First-principles data

r2SCAN+rVV10 predicts that a neutral Sb vacancy in NaSbSe2 in R-3m has a change of the net moment by a vacancy of 0.00 μB. r²SCAN predicts that orthorhombic TlCdI3 in Pnma has a formation energy of -0.7 eV/atom. r²SCAN predicts that monoclinic Au8In3Sn in Cm has a bulk modulus of 85 GPa. r²SCAN predicts that cubic ordered Ba0.125Ca0.875F2 in Fm-3m has a volume of 14 Å³/atom. G₀W₀@r2SCAN gives Ba3SrMg2Si4O14 in Cm a calculated band gap by G0W0 of 7.61 eV. r²SCAN gives tetragonal AcGe2 in I41/amd a volume of 26 Å³/atom. r²SCAN gives hexagonal Hf6FePb2 in P-62m a shear modulus of 50 GPa and a Young's modulus of 132 GPa. r²SCAN gives orthorhombic ordered Ta1.5Nb0.5Co in Imma a volume of 16 Å³/atom.